Simulation summary

Calculations on Ca2Sn2O5Te [I422] (at 2 GPa) with MACE-MPA-0 (machine-learned potential) yield a mean atomic volume of 15.9 Å^3/atom.